CsGaTe2 in C2/c | DD-r2SCANH | calculated minimum direct energy gap 3.055 eV
Cs2MgH4 in I4/mmm, tetragonal | DFT (PBEsol) (remark: without LO-TO splitting) | highest Γ-point phonon frequency 1032 cm^-1
Zr4PdHg in P4/mmm, tetragonal | DFT (LDA) | E_f -0.49 eV per atom
V3Zn6Al2Ga in C2/m, at 2 GPa | r2SCAN+D3(BJ) | electronic DOS in a window of about ±0.4 eV centered on the Fermi energy 0.318 states/eV per atom
Ti6O in P-31m, +2% uniaxial strain along [11-20], other dimensions held | CHGNet 0.3.0 (machine-learned potential) | lowest optical-branch frequency at the BZ center (negative for an imaginary mode) -139.5 cm^-1
Ru5Al2 in R-3m, rhombohedral | DFT (PBEsol) | atomic volume 13.6 Å3/atom
Sc4AlGa3 in Cm, monoclinic | PET-OMAD-S (machine-learned potential) | lowest optical-branch frequency at the BZ center (negative for an imaginary mode) 13.41 cm^-1
orthorhombic SiS2 | r2SCAN+D4 | calculated minimum direct energy gap 3.525 eV